RPBE//rev-vdW-DF2 run on cyclo[CCHCHCHCHCH]* + O* → cyclo[CCCHCHCHCH]* + OH* on Ru(10-11) finished: activation barrier with respect to the separately adsorbed reactants = 1.58 eV